Simulation summary

Task: estimate the HSE06 hybrid DFT result for YAgTe2 in P3m1.
Answer: computed bandgap 1.74 eV

Q: What does r2SCAN+rVV10 give for tetragonal RuNiBaAs₂ in P4/nmm, #129?
A: The E_f is -0.78 eV atom⁻¹.

Q: What does r2SCAN meta-GGA give for trigonal CdBi₂O₆ in P3̄1m, #162?
A: The computed bandgap is 0.42 eV.

Q: What does DFT (PBEsol) give for rhombohedral InSmO₃ in R3̄, #148 (remark: 4f moments left out)?
A: The magnetic moment is 0.00 Bohr magnetons per atom.

Task: estimate the r2SCAN+rVV10 result for a (111) slab of orthorhombic SnNbSb in Fmmm, #69.
Answer: work function 4.16 eV

Task: estimate the DFT (PBE) result for cubic Hg₄Pt in Im3̄m, #229.
Answer: density ρ 12.85 g/cm³, decomposition energy ΔEd (compound minus competing phases) -80 meV/atom, E_coh 1.37 eV atom⁻¹ and total DOS at the Fermi energy 0.21 per eV per atom

Q: What does r2SCAN+rVV10 give for the (001) surface of YOBr in P4/nmm?
A: The ionization energy (IE) calculated with a semilocal XC functional is 7.38 eV and the electron affinity χ from a semilocal functional is 2.48 eV.

Q: What does PBEsol give for Si: silicon with 2 C, 1 N and 1 H added, and 1 Si removed, structure b7dbc2?
A: The energy change from the start is -3.88 eV.